Calculated properties

TbCrB4 (Pbam) | r2SCAN meta-GGA | crystal density 7.10 g/cm3 | energy relative to competing phases -113 meV/atom | total density of states (TDOS) at EF 0.04 per eV per atom
Ga4SnSb2Te (I-4) | r2SCAN+rVV10 | crystal density 5.51 g/cm3 | cohesive energy (E_coh) 3.14 eV/atom
antifluorite Na2Te | r2SCAN+rVV10 | crystal density 3.04 g/cm3 | energy relative to competing phases -202 meV/atom | cohesive energy (E_coh) 2.69 eV/atom; vs lab value: density = 2.9 g/cm³, cohesive energy = 2.52 eV per atom (heats of formation)
cubic CaZrF6 (Fm-3m) | r2SCAN meta-GGA | crystal density 2.62 g/cm3 | energy relative to competing phases 38 meV/atom | cohesive energy (E_coh) 5.74 eV/atom
YCo4B4 (P42/nmc) | r2SCAN meta-GGA | crystal density 7.07 g/cm3 | energy relative to competing phases 17 meV/atom | total density of states (TDOS) at EF 0.38 per eV per atom
Ba2CuMn2F14 (C2/c) | r2SCAN+U | crystal density 4.38 g/cm3 | energy relative to competing phases 57 meV/atom
ScCu4Sn (F-43m) | r2SCAN meta-GGA | crystal density 7.95 g/cm3 | energy relative to competing phases 98 meV/atom | cohesive energy (E_coh) 4.02 eV/atom | total density of states (TDOS) at EF 0.64 per eV per atom
Sr2MgH6 (P-3m1) | r2SCAN meta-GGA | crystal density 3.15 g/cm3 | energy relative to competing phases 5 meV/atom | cohesive energy (E_coh) 2.69 eV/atom
ErZnAsO (P4/nmm) | r2SCAN meta-GGA | crystal density 8.01 g/cm3 | energy relative to competing phases -15 meV/atom
TiVN (Pmn21) | r2SCAN meta-GGA | crystal density 5.59 g/cm3 | energy relative to competing phases 84 meV/atom | cohesive energy (E_coh) 5.98 eV/atom | total density of states (TDOS) at EF 0.39 per eV per atom
Zr3Ti2Si3 (P63/mcm) | r2SCAN meta-GGA | crystal density 5.37 g/cm3 | energy relative to competing phases -3 meV/atom | cohesive energy (E_coh) 5.94 eV/atom | total density of states (TDOS) at EF 0.40 per eV per atom
Ba2CaI6 (P21/c) | r2SCAN meta-GGA | crystal density 4.54 g/cm3 | energy relative to competing phases 7 meV/atom | cohesive energy (E_coh) 3.53 eV/atom